Computed values

formula & space group & theory & energy of mixing from HfSe3 and ZrSe3 in the P21/m structure [meV/atom] \\
\hline
ordered Hf$_{0.5}$Zr$_{0.5}$Se$_{3}$ & P$\bar{1}$ & rVV10 & -0.093 \\